First-principles data

formula  symmetry  method  remark  result
C2SiZr  P6_3mc  r²SCAN  -  directionally averaged hole effective mass (harmonic mean) 0.719 m_e
K2PbSnCl6  P4/mmm  MACE-MPA-0 (machine-learned potential)  without LO-TO splitting  ω_max(Γ) 258 cm^-1
N4Sc3Ti  Pm-3m  r²SCAN  -  calculated E_gap 0.00 eV
ordered WGe0.25Si1.75  Pm  LDA  -  density of electronic states g(E) within roughly 0.4 eV on either side of the Fermi level 0.155 states/eV per atom